First-principles data

Within r2SCAN+rVV10 with HSE06 band edges, the Ti(10-10) [P6₃/mmc]/Ga₂O₃(100) [C2/m] contact (remark: this method failed a lab check: a barrier's change between two metals on one substrate) is found to have a φBn of 0.165 eV and a φBp of 4.00 eV. the ZnTe(001)/Sb interface was studied in r2SCAN with HSE06 band edges (remark: this method failed a lab check: a barrier's change between two contacts on one III–V crystal; this method failed a lab check: a barrier's change between two nitrides or other such compounds on Si or Ge), where its φBn equals 1.56 eV and its φBp equals 0.402 eV. the Cd(10-11) [P6₃/mmc]/CaO(100) [Fm-3m] contact was studied in r2SCAN+rVV10 with HSE06 band edges (remark: this method failed a lab check: a barrier's change between two metals on one substrate), where its φBn equals 2.11 eV and its φBp equals 3.20 eV. the TaB₂(0001) [P6/mmm]/4H SiC(0001)A contact was studied in r2SCAN+rVV10 with HSE06 band edges (remark: this method failed a lab check: a barrier's change between two metals on one substrate), where its φBn equals 1.62 eV and its φBp equals 1.52 eV. the In(110) [I4/mmm]/SrO(100) [Fm-3m] contact, coincidence cell 2 was studied in r2SCAN+rVV10 with HSE06 band edges (remark: this method failed a lab check: a barrier's change between two metals on one substrate), where its φBn equals 1.63 eV and its φBp equals 3.15 eV. Within r2SCAN+rVV10 with HSE06 band edges, the Ru₅Si₃(010) [Pbam]/InS(100) [Pnnm] contact (remark: this method failed a lab check: a barrier's change between two metals on one substrate) is found to have a φBn of 0.132 eV and a φBp of 1.76 eV. Within r2SCAN+rVV10 with HSE06 band edges, Pm-3m TmMg(110) on I41/amd HfSiO4(101) (remark: this method failed a lab check: a barrier's change between two metals on one substrate; 4f levels left out) is found to have a φBn of 2.12 eV and a φBp of 5.17 eV. Within r2SCAN with HSE06 band edges, AuGa2 on BeTe(001) (remark: this method failed a lab check: a barrier's change between two contacts on one III–V crystal; this method failed a lab check: a barrier's change between two nitrides or other such compounds on Si or Ge) is found to have a φBn of 1.52 eV and a φBp of 0.889 eV. Nb₂O₅(110) covered by Pt(001) was studied in r2SCAN+rVV10 with HSE06 band edges, where its φBn equals 1.59 eV. Within r2SCAN+rVV10 with HSE06 band edges, the LuS(100) [Fm-3m]/SrO(100) [Fm-3m] contact (remark: this method failed a lab check: a barrier's change between two metals on one substrate) is found to have a φBn of -0.172 eV and a φBp of 4.95 eV. Within r2SCAN with HSE06 band edges, Y3Si5 on SiGe(001) is found to have a φBn of 0.432 eV and a φBp of 0.602 eV. the AlGaSb₂(001)/Ru₂Si interface was studied in r2SCAN with HSE06 band edges (remark: this method failed a lab check: a barrier's change between two contacts on one III–V crystal; this method failed a lab check: a barrier's change between two nitrides or other such compounds on Si or Ge), where its φBn equals 0.539 eV and its φBp equals 0.309 eV. the Fe(110) [Im-3m]/CaCO₃(10-11) [R-3c] contact was studied in r2SCAN+rVV10 with HSE06 band edges (remark: this method failed a lab check: a barrier's change between two metals on one substrate), where its φBn equals 3.05 eV and its φBp equals 4.09 eV. the Ta(110) [Im-3m]/CdF₂(111) [Fm-3m] contact was studied in r2SCAN+rVV10 with HSE06 band edges (remark: this method failed a lab check: a barrier's change between two metals on one substrate), where its φBn equals -0.0687 eV and its φBp equals 5.29 eV. Within r2SCAN+rVV10 with HSE06 band edges, monolayer InSe on Al(100) (remark: this method failed a lab check: a barrier's change between two contacts, against spectra) is found to have a φBn of 0.357 eV and a φBp of 2.06 eV. SrSnO₃(001) covered by Ni(001) was studied in r2SCAN+rVV10 with HSE06 band edges, where its φBn equals 0.428 eV.